DFT results

bare W(110), reaction [C7H5O]* + HfCp(NMe2)3 → NMe2* + [C7H5O]Hf(C5H5)(NMe2)2* (HfCp(NMe2)3 = (cyclopentadienyl)tris(dimethylamido)hafnium) at a full inhibitor layer of benzaldehyde (bound by benzaldehyde → C7H5O* + ½ H2; 2.0 per nm²), 1.48 nm² cell by r2SCAN+rVV10 -> Bader net atomic charge of the reacting W at the saddle point 0.26 e, Bader net atomic charge of the reacting O at the saddle point -1.21 e, Bader net atomic charge of the reacting Hf at the saddle point 2.38 e, Bader net atomic charge of the reacting N at the saddle point -1.16 e